According to r2SCAN, RhPtZnAl intermetallic [P4mm] has a ρλ figure of merit along the worst transport axis of 25.0 ×10⁻¹⁶ Ω m².